DFT results

| compound | symmetry | method | remark | mixing enthalpy with respect to C2/m SrGe2Br6 and C2/m SrGe2I6 [meV per atom] |
|---|---|---|---|---|
| monoclinic SrGe2I5Br | Cm | DFT-LDA | doubtful: it includes the strain energy of another functional's geometry | 16.94 |